First-principles data

Experiment gives Ca2Mg5Si8O22(OH)2 (C2/m) a refractive index of 1.616 (tremolite, single crystal, at 589 nm, single listed index) and a size of the birefringence of 0.027 (tremolite, at 589 nm, mean birefringence). revPBE+D3 gives Ca2Mg5Si8O22(OH)2 in C2/m (remark: of the electrons alone, at long wavelengths) an index of refraction (n) of 1.66 and a birefringence Δn of 0.0363.
HSE06 gives Mn4Nb2O9 in P-3c1 (structure relaxed with r2SCAN+D4) (remark: on the structure from r²SCAN+D4, of the electrons alone, at long wavelengths) an index of refraction (n) of 2.18 and a birefringence Δn of 0.0800.
r2SCAN predicts that orthorhombic samarium aluminate (remark: of the electrons alone, at long wavelengths) has an index of refraction (n) of 2.02 and a birefringence Δn of 0.0401.
RPBE gives magnesium niobate in Pbcn (remark: of the electrons alone, at long wavelengths) an index of refraction (n) of 2.19 and a birefringence Δn of 0.217.
PBEsol gives triclinic thallium antimony sulfide (cell and ions relaxed in r2SCAN+rVV10) (remark: on the structure from r²SCAN+rVV10, of the electrons alone, at long wavelengths) an index of refraction (n) of 3.29 and a birefringence Δn of 0.647.
HSE06+D3 predicts that Cu3CdTi4O12 in Im-3 (remark: of the electrons alone, at long wavelengths) has an index of refraction (n) of 2.44 and a birefringence Δn of 0.000.
RPBE predicts that BaGd2ZnO5 in Pnma (remark: of the electrons alone, at long wavelengths) has an index of refraction (n) of 2.18 and a birefringence Δn of 0.0321.
Experimentally, BaO2 (I4/mmm) has a refractive index of 1.85 (at 589 nm, greatest principal value). B3LYP predicts that tetragonal barium peroxide (remark: of the electrons alone, at long wavelengths) has an index of refraction (n) of 1.77 and a birefringence Δn of 0.0756.
When RbCl (Fm-3m) is measured, the refractive index is 1.493 (cubic, at 589 nm, 298 K). r2SCAN+rVV10 with independent particles and G0W0's gap, at long wavelengths predicts that B1 rubidium chloride (cell and ions relaxed in r2SCAN+rVV10) has an index of refraction (n) of 1.48 and a birefringence Δn of 0.000.
Experimentally, CaSi2B2O8 (Pnma) has a refractive index of 1.633 (danburite, at 589 nm) and a size of the birefringence of 0.006 (danburite, single crystal, at 589 nm). RPBE predicts that danburite (CaSi2B2O8) (remark: of the electrons alone, at long wavelengths) has an index of refraction (n) of 1.67 and a birefringence Δn of 0.00666.
r2SCAN+D3 gives orthorhombic lead hafnate in Pbam (remark: of the electrons alone, at long wavelengths) an index of refraction (n) of 2.36 and a birefringence Δn of 0.0405.
Experiment gives GaS (P63/mmc) a refractive index of 2.715 (at 633 nm). PBE predicts that beta-gallium(II) sulfide (remark: of the electrons alone, at long wavelengths) has an index of refraction (n) of 2.30 and a birefringence Δn of 0.614.